Simulation summary

RPBE-D3//r2SCAN+rVV10 run on Ta(NMe2)5 adsorbed on bare α-quartz SiO2(0001), closed by siloxane bridges, undissociated, 0.70 molecules/nm² (remark: not checked against measurements) finished: adsorption energy, defined as E(adsorbate/surface) − E(surface) − E(free adsorbate) = -0.70 eV
RPA@PBEsol//r2SCAN+rVV10 run on MeOH adsorbed on amorphous Al2O3 with 7.2 OH per nm², undissociated, 0.90 molecules/nm² (remark: not checked against measurements; one small patch, and a learned potential made the glass; the surface is metastable, as it has a lower form) finished: adsorption energy, defined as E(adsorbate/surface) − E(surface) − E(free adsorbate) = -0.96 eV
HSE06-D3//r2SCAN+rVV10 run on atomic Cl on the (2×1)-reconstructed silicon (100) surface whose dimers each carry one OH and one H, with OH always on the same side of the row, 0.85 adsorbates per nm² (remark: not checked against measurements; a bond of the surface opens) finished: adsorption energy, defined as E(adsorbate/surface) − E(surface) − E(free adsorbate) = -2.16 eV, ΔE_ads relative to ½ Cl₂(g) = -0.84 eV
r2SCAN+rVV10 run on CH₄ on chlorinated monoclinic HfO₂(1̄11) with 2.3 terminal and 6.9 bridging Cl per nm², undissociated, 0.76 molecules/nm² (remark: not checked against measurements) finished: adsorption energy, defined as E(adsorbate/surface) − E(surface) − E(free adsorbate) = -0.15 eV
RPBE//rev-vdW-DF2 run on Si(CH₃)₃(N(C(CH₃)(NCH₃))(CH₃)) in the adsorbed state on the (0001) face of Ru (remark: the same calculation in rev-vdW-DF2 missed its lab check) finished: energy of adsorption (negative = exothermic) = 0.62 eV, energy of formation from CH₄(g), NH₃(g), SiH₄(g) and H₂(g) = 7.02 eV
optB88-vdW//rev-vdW-DF2 run on MoCl₅ on B/Mo(110) at an B precoverage of 23.2 atoms/nm², 1.12 nm² of surface per periodic cell (remark: the same calculation in rev-vdW-DF2 missed its lab check on clean surfaces) finished: energy of adsorption (negative = exothermic) = -1.39 eV